Formula & Case & Functional & Remark & Quadrupole coupling C_Q of ¹⁷O [MHz] \\
\hline
a-InGaZnO$_{4}$ obtained at a quenching rate of 270 K ps⁻¹ & O atom (bonded to 2 In, 1 Ga and 1 Zn; 3.04 Å from the defect) at an O vacancy holding one H (charge -1; as H on metal; the missing O was bonded to 2 In and 1 Ga; nearest metals Zn at 1.7 Å, In at 2.0 Å, In at 2.5 Å, Zn at 3.0 Å and Ga at 3.5 Å) & HSE06 on r²SCAN geometries & such values missed their lab check; a learned potential made the glass; it may ionize in a larger cell; metals trap two of the electrons, and in HSE06 such forms are almost never as stable as charge +1 & 1.68 \\